First-principles data

Calculations on an O–S defect pair (O_P–S_P) in zinc blende indium monophosphide (charge +1, spin 1/2, about Cs symmetry, nucleus: P with 4 In at 2.55 to 2.58 Å, 2.58 Å from the atom with the most spin, mean of 2 alike) with PBEsol on HSE06 geometries (remark: this charge is never the stable one; the isotropic part lacks core polarization; in a test radical the isotropic part was over 25% off the all-electron value) yield an isotropic ³¹P hyperfine coupling a of 91.6 MHz and an axial ³¹P hyperfine coupling b (A∥ = a + 2b) of 12.6 MHz.